Calculated properties

Task: estimate the HSE06+D3(BJ) result for a 2D slab of trigonal SbSeCl [P3m1, No. 156] (number of layers: 2).
Answer: computed smallest direct gap 1.361 eV

Q: What does optB88-vdW give for tetragonal lanthanum copper oxide LaCu$_2$O$_4$ [I4$_1$/a, No. 88] (remark: doubtful: the run may have ended in a false, metastable or unconverged electronic or spin state)?
A: The density of states within about 0.4 eV of the Fermi level is 0.418 states/eV per atom and the largest spin moment on one atom is 0.001 μB.

Task: estimate the DFT (LDA) result for a neutral vacant Sb site (site 8 of 8) in rhombohedral ordered In$_{0.25}$Ga$_{0.75}$Sb [R3m, No. 160] (supercell size: 48 atoms, reference: pure elements) (remark: doubtful: it includes the strain energy of another functional's geometry).
Answer: formation energy 3.25 eV

Task: estimate the hybrid DFT (HSE06) result for a neutral vacant Sr site in tetragonal strontium gadolinium aluminum oxide SrGd$_2$Al$_2$O$_7$ [I4/mmm, No. 139] (cell size N$_{atoms}$ = 48).
Answer: computed gap between filled and empty levels 0.000 eV, net spin moment of the cell 54 μB and largest spin moment on one atom 6.853 μB

Task: estimate the MS1 result for hexagonal intermetallic VAu$_3$ [P6$_3$/mmc, No. 194] (remark: not the ground state).
Answer: density of states within about 0.2 eV of the Fermi level 0.557 states/eV per atom, spin polarisation near the Fermi level 24.80 % and largest spin moment on one atom 2.190 μB

Task: estimate the hybrid DFT (HSE06) result for trigonal strontium calcium oxide SrCa$_2$O$_3$(10$\bar{1}$0) [P$\bar{3}$m1, No. 164] (film 12.0 angstroms in thickness).
Answer: computed band gap 1.37 eV

Q: What does DFT (r2SCAN) give for a neutral vacant Zn site (next to 2 Ga and 1 Zn) in monoclinic intermetallic Ba$_3$Zn$_4$Ga$_2$ [C2/m, No. 12] (cell size N$_{atoms}$ = 27)?
A: The mean outward shift of the defect site's first shell of neighbours is 0.326 Å and the largest shift of a host atom is 0.437 Å.

Q: What does BEEF-vdW give for the (100) face of LaTeSe2O [P4/nmm] (4.1 Å film)?
A: The computed band gap is 0.00 eV.

Task: estimate the DFT (PBEsol) result for a thin (0001)-oriented layer of intermetallic MnAu$_3$ (around 9 Å in thickness) (remark: not the ground state).
Answer: computed band gap 0.00 eV

Task: estimate the hybrid DFT (HSE06) result for tetragonal intermetallic PtAg$_3$ [I4/mmm, No. 139].
Answer: density of states within about 0.4 eV of the Fermi level 0.220 states/eV per atom

Task: estimate the HSE12s result for monoclinic niobium nickel germanide Nb$_2$NiGe$_2$(100) [C2/m, No. 12] (film 8.6 angstroms in thickness).
Answer: computed band gap 0.00 eV

Q: What does r²SCAN+rVV10 give for orthorhombic intermetallic Ni$_3$Al$_2$(100) [Fdd2, No. 43] (film 8.4 angstroms in thickness)?
A: The surface energy is 2.33 J/m².